Calculated properties

crystal & symmetry & system & theory & remark & result \\
\hline
amorphous Si2N2O with 1.7 NH2, 3.4 OH and 3.4 NH per nm² & - & reaction O-H* + SiH4 → O-SiH3* + H2, 1.18 nm² cell & ωB97M-V//r2SCAN+rVV10 & not checked against measurements; its edge-sharing tetrahedra may be unusually reactive; one patch of a glass that a learned potential made; the gaseous product is hardly bound there; the slab has a lower form & adsorbed-product state energy with respect to the isolated reactants -0.96 eV \\
SiH2(ads) → SiH(ads) + H(ads) on the Mo(111) surface & - & - & RPBE//rev-vdW-DF2 & - & forward barrier E_a,fwd, referenced to the adsorbed reactant 0.11 eV \\
layer of (001)-oriented m-HfO2 with an amorphous SiO2 underlayer & - & O atom (bonded to 1 Si at 1.66 Å and 2 Hf at 2.16 to 2.35 Å; 3.1 Å from the defect's centre; 0.4 Å into the monoclinic HfO2 from the interface) at an O vacancy (charge +2; 1.8 Å into the monoclinic HfO2 from the interface) in a stack & r2SCAN ΔSCF on HSE06 geometries & atoms' shifts narrowly missed their lab check; one small model of the interface; atoms move off their sites & ΔE_B(O 1s) relative to the same atom in the defect-free system 0.51 eV \\
amorphous Ga-Zn-O with Ga:Zn = 5:1 & - & Ga atom (bonded to 5 O; 2.49 Å from the defect) at interstitial H (charge +1; as a hydroxyl; nearest metals Ga at 2.5 Å, Ga at 2.5 Å, Zn at 2.5 Å, Zn at 2.5 Å and Ga at 2.6 Å) & LAK on r2SCAN geometries & such values missed their lab check; a learned potential made the glass; includes a lasting rearrangement of the glass; the sign means little, as η is near 1 & ⁷¹Ga quadrupolar coupling constant C_Q -25.4 MHz \\
outward diffusion of O at the ferromagnetic Ni(111) surface & - & 2.1 O nm⁻², initial state: lowest-energy site 2.15–4.3 Å deep, final state: lowest-energy site ≤ 2.15 Å deep & r2SCAN+rVV10 + harmonic transition-state theory on rescaled rev-vdW-DF2 geometries and vibrations & - & decimal logarithm of the rate constant k in reciprocal seconds at 200 °C 0.0; decimal logarithm of the rate constant k in reciprocal seconds at 300 °C 2.2; decimal logarithm of the rate constant k in reciprocal seconds at 400 °C 3.8 \\
the reaction Rh(acac)(CO)2* → Rh(CO)2* + acac* on Rh(111) precovered with 5.1 O per nm² & - & 1.57 nm² cell, acac: acetylacetonate & r2SCAN+rVV10//rev-vdW-DF2 & the same calculation in rev-vdW-DF2 missed its lab check on clean surfaces' barriers; the barrier may be too high, as the path starts above the reactants' lowest state; the slab's lower magnetic state isn't used & forward barrier E_a,fwd, referenced to the adsorbed reactant 1.45 eV; apparent activation barrier, referenced to the gas-phase reactant -1.76 eV; difference in gas-referenced transition-state energy between the covered and clean surfaces (covered − clean) 1.24 eV \\
hydroxylated (0001) surface of α-Al2O3 with a bridging OH density of 15.3 nm⁻² & - & adsorbed product of the step O-H* + O-Zr(NMe2)3* → (O)2Zr(NMe2)2* + HNMe2 (earlier: Zr(NMe2)4 binds at O-H and loses NMe2 as HNMe2), adsorbed at a surface density of 0.73 × 10¹⁴ per cm² & r2SCAN on r2SCAN+rVV10 geometries & the product may have lower forms & ΔVL on adsorption with respect to the adsorbate-free substrate 0.31 eV \\
Ir & #225 & close-packed B-type step (triangular microfacet) on the (111) surface, one atomic layer in height, derived from (775) without reconstruction, steps separated by terraces of width 14.9 Å & RPBE on rescaled PBEsol geometries & the same calculation in r2SCAN+rVV10 missed its lab check & formation energy per step-edge period 516 meV; step line energy 187.6 meV/Å \\
gaseous Ru(CO)(NH3)⁻ & - & doublet, anion of: ammine(carbonyl)ruthenium & ωB97X-D3(BJ) & - & R_Ru–C 1.783 Å; R_Ru–N 2.204 Å; C-Ru-N bond angle 179 degrees \\
Sc-doped tetragonal (P42/nmc) ZrO2 with Sc on 6.25% of cation sites and compensating vacancies on 1.56% of O sites & - & epitaxially strained to the (001) plane of the polar phase at +1% biaxial strain, in its own lowest-energy orientation, single Zr30Sc2O63 SQS & LDA & not checked against measurements & mean optical dielectric constant 5.47 \\
ZrOsSi & #62 & structure optimized with r2SCAN, axes chosen so that c > a > b & PBEsol & it has a gap, or nearly one, in some functional, so may be no metal & product of bulk resistivity and electron mean free path for current along a, with constant mean free path 73.6 ×10⁻¹⁶ Ω m²; b-axis ρ₀λ figure of merit in the constant-mean-free-path approximation 69.5 ×10⁻¹⁶ Ω m²; resistivity–mean free path product for transport along c, constant-λ approximation 75.2 ×10⁻¹⁶ Ω m²; ρ×λ figure of merit (constant mean free path, from the isotropic average of the conductivity tensor) 72.7 ×10⁻¹⁶ Ω m² \\
near-interface V_O, SiO2 on the polar faces of GaN & - & SiO2/GaN interface #1 (Ga-polar, (0001)), 2.5 Å on the amorphous SiO2 side, bonded to 2 Si, E_F at the valence-band top of GaN, O2 molecules as reference & HSE06 & one site in one model; a lower state of another sort isn't counted; the defect moves or rebonds away from this site; a charge may be bound only by the small cell; not checked against measurements & E^f (q = +2) 1.83 eV \\
acac adsorbed on Ni/Si-terminated NiSi(010) (axes b < a < c) & - & acac: acetylacetonate & r2SCAN+rVV10//rev-vdW-DF2 & the same calculation in rev-vdW-DF2 missed its lab check & reaction energy to form it from the gases CH4, H2O and H2 2.72 eV \\
atomic N adsorbed on hydroxylated wurtzite ZnO(10-10), with 3.0 terminal OH, 3.0 bridging OH and 3.0 H2O per nm² & - & adsorbate surface density 0.75 × 10¹⁸ m⁻² & rev-vdW-DF2//r2SCAN+rVV10 & not checked against measurements; at best metastable, as a reacted form is lower in r2SCAN+rVV10; a bond of the surface opens & E_ads (negative for stable adsorption) -1.26 eV; binding energy relative to ½ N2 (negative = more stable than ½ N2) 3.90 eV \\
bare Cu2O(111) surface & - & ordered monolayer of the alcohol C4H10O (R-OH → RO* + H*, R = butyl, H* on a surface anion) & r2SCAN+rVV10 on rev-vdW-DF2 geometries & not checked against measurements; a non-stoichiometric surface may be more stable; a small difference, which magnifies errors; at one density or more, not every molecule is bonded to the surface; at one density or more, protons moved, so the layer isn't quite the equation's product; at one density or more, includes a rearrangement of the surface & reaction energy ΔE_r per molecule inserted into the monolayer (from 3.23 to 4.84 molecules/nm², negative if downhill) -1.0 eV \\
the reaction CH3CH2CH2CH* → CH3CH2CH2C* + H* on Si-terminated CoSi2(111) & - & - & rev-vdW-DF2 & this method missed its lab check & forward barrier E_a,fwd, referenced to the adsorbed reactant 1.37 eV \\
Ru(CH3)* + H* -> Ru* + CH4* on ruthenium(0001) & - & - & harmonic transition-state theory on r2SCAN+rVV10//rev-vdW-DF2 & the same calculation in rev-vdW-DF2 missed its lab check on barriers; only an estimate, as no saddle converged & log₁₀(k_1/s⁻¹), forward step, per site with θ = 1 for each adsorbed reactant, T = 200 °C 3.2; log₁₀(k_1/s⁻¹), forward step, per site with θ = 1 for each adsorbed reactant, T = 300 °C 4.9; log₁₀(k_1/s⁻¹), forward step, per site with θ = 1 for each adsorbed reactant, T = 400 °C 6.1; log10 of the reverse rate constant in s⁻¹ at 300 °C, per site at unit coverages 8.8 \\
N interstitial at the asymmetric Σ75 (3 -4 0)/(2 -11 10) grain boundary in fcc Cu (misorientation 52.2°) & - & rank 47 among 90 sites, lowest MLIP energy first, solute density 1.04 nm⁻² & r2SCAN + Landauer transport & this method missed its lab check on pure metals' clean boundaries; may depend on the cell's size & change in specific resistance relative to the clean grain boundary 0.12 fΩ m²; AR 0.316 fΩ m²; mean electron reflectivity 26.9 %; area-normalised Landauer conductance, G/A 0.8532 ×10¹⁵ S/m² \\
reaction Ti(Cp)* → Ti* + (Cp)* on Al-terminated γ-TiAl(110) & - & - & rev-vdW-DF2 & - & Ti-C bond length in the transition state (breaking bond) 3.33 Å; absolute value of the transition-state imaginary frequency, frozen slab 29 1/cm; net adsorbate charge at the transition state from Bader analysis -0.22 e; ΔZPE‡ (forward) -0.07 eV \\
PtBr2⁺ formation from gaseous PtBr3⁺ by neutral loss of Br & - & - & ωB97M-V//ωB97X-D3(BJ) & not checked against measurements; a ground state's spin is unsure & dissociation energy at 0 K 1.75 eV \\
HfO2 & P21/c & baddeleyite structure, axes a < b < c, β = 100°, in shear on (110) along [001], other stresses relaxed & r2SCAN & - & small-strain shear modulus 93 GPa \\
one Cr adatom on free-standing monolayer 1H-MoS2 with a pore made by emptying the three S columns around one ring & - & adsorption configuration, supercell of 75 atoms excluding the adatom & HSE06+rVV10 on r2SCAN+rVV10 geometries & - & HOMO energy referenced to vacuum at the atom-bearing face -5.94 eV; LUMO energy referenced to vacuum at the atom-bearing face -5.04 eV \\
OH-terminated α-cristobalite SiO2(101) with 4.9 single Si-OH groups per nm² & - & band of the antisymmetric deformation of CH3 bonded to Si (4 modes per cell) at the reacting site after the step O-H* + SiMe3Cl → O-SiMe2Cl* + CH4, cell covering 1.6 square nanometres & r2SCAN+rVV10 & such values missed their lab check in r2SCAN+rVV10; the product may have lower forms & harmonic band position averaged over modes with intensities as weights 1439 1/cm; harmonic freq. (deuterated, H → D) 1039 1/cm \\
Si(100)-(2×1):H with one H on each dimer atom & - & etch step (*Si)2(*SiH)SiH + H2O(g) → (*Si)2(*SiH)Si(OH) + H2(g) (H2O replacing H), simulation cell with a 1.18 nm² cross-section parallel to the surface & HSE06-D3(BJ)//r2SCAN+rVV10 & r2SCAN+rVV10 missed its lab check on barriers & intrinsic barrier from the adsorbed state 1.67 eV; apparent activation barrier relative to the separated reactants 1.45 eV; reverse reaction barrier with the products still adsorbed 2.00 eV; max_(i<j) (E_j − E_i) along the reaction path, including desorption 1.67 eV \\
the gas-phase dissociative ionization e⁻ + SiF4 → SiF3 + F⁺ + 2 e⁻ & - & - & PBE0-D3(BJ)//ωB97X-D3(BJ) & not checked against measurements & 0 K thermochemical limit for the reaction 24.17 eV \\
HCl-covered MgO(100) (11.4 HCl/nm², initially bare) & - & removal of one surface atom as MgCl2(g), simulation cell with a 1.41 nm² cross-section parallel to the surface & rev-vdW-DF2//r2SCAN+rVV10 & not checked against measurements; a rebuilt layer, which a real surface needn't reach; an upper bound & lowest removal energy found among the sites, with any ligands supplied by the surface 2.60 eV \\
interstitial Ru in fluorinated silica glass (SiOF) containing 7% F & - & q = +2, midgap Fermi level, mean over the most stable site in each supercell & r2SCAN+rVV10 on r2SCAN geometries & not checked against measurements; the glass is a bond-switching model & incorporation energy with respect to bulk Ru 6.53 eV; insertion energy relative to an isolated Ru atom -0.14 eV \\
gaseous GeMeF & - & name: fluoro(methyl)germanium & ωB97M-V without VV10//ωB97X-D3(BJ) & - & dipole moment μ 2.23 D \\
gaseous InMe3(py) & - & name: trimethyl(pyridine)indium & r2SCAN-D4//ωB97X-D3(BJ) & not checked against measurements & IE_v 7.75 eV; adiabatic ionisation potential (AIP) 6.90 eV; vertical electron affinity 0.19 eV; EA_ad 0.65 eV; vertical detachment energy of the anion 0.86 eV \\
cubic GaAs & - & As vacancy, charge +2, spin 1/2, about C3v symmetry, nucleus: Ga with 4 As at 2.45 to 2.49 Å, 3.84 Å from the atom with the most spin, mean of 6 alike & r2SCAN on HSE06 geometries & this charge is never the stable one & spin density integrated over the atom's Voronoi cell 0.007 electrons \\
Ce-doped tetragonal HfO2 (P42/nmc) with 6.25% of the cation sites substituted & - & fully relaxed, single Hf30Ce2O64 SQS & LDA & the same calculation in r2SCAN+rVV10 missed its lab check & energy relative to the polar orthorhombic Pca2_1 phase 50.8 meV per formula unit \\
Si-terminated MnP-type RhSi(011) with one Si atom replaced by Mo at a depth of 1.4 Å & - & axis convention b < a < c & r2SCAN+rVV10 on rescaled rev-vdW-DF2 geometries & the same calculation in rev-vdW-DF2 missed its lab check on pure metals; a whole plane shifted sideways, so it may depend on the slab's size; reference state: a whole plane shifted sideways, so it may depend on the slab's size & E_segr from a like site at 4.2 Å depth to this site (negative if exothermic) -0.19 eV \\